Calculated properties

Task: estimate the HISS result for the (100) surface of Y2ScRh3 (space group Cmmm) (9.4 Å film).
Answer: calculated band gap 0.00 eV

Task: estimate the HSEsol result for the (110) surface of ThRhSb (space group F-43m) (11.7 Å film).
Answer: calculated band gap 0.53 eV

Task: estimate the HISS+SOC result for an atomically thin sheet of HfP2O6F2 (space group P-3m1, #164) (1L).
Answer: calculated band gap 7.90 eV

Task: estimate the PBEsol result for the Y3InS(100) surface (space group Cmcm, #63) (slab thickness = 3.9 Å).
Answer: calculated band gap 0.00 eV

Q: What does sX-LDA give for MgCuP (space group P63mc, #186)?
A: The calculated band gap is 0.56 eV.

Task: estimate the DD-RSH-CAM result for In3Ga4P2As5 (space group Cm, #8).
Answer: calculated band gap 1.06 eV

Task: estimate the sX-LDA result for Pb2Sn2SeTe3 (space group Cm).
Answer: calculated band gap 0.29 eV

Task: estimate the r2SCAN result for the PdCuAsO(100) surface (space group P4/nmm, #129) (slab thickness = 5.8 Å).
Answer: calculated band gap 0.00 eV

Task: estimate the LDA result for the CuGaAl(101) surface (space group P4/nmm, #129) (slab thickness = 9.9 Å).
Answer: calculated band gap 0.00 eV

Q: What does r2SCAN give for RbCoBiCl6 (space group P312, #149)?
A: The calculated band gap is 1.65 eV.

Task: estimate the PBEsol result for a film with its surfaces parallel to the (11-20) planes of Ga4N3P (slab thickness of about 8 Å, surface indexed in the ordered cell).
Answer: calculated band gap 0.45 eV

Q: What does HSE06+D3(BJ) give for ScSbS3 (space group P21/m, #11)?
A: The calculated band gap is 1.16 eV.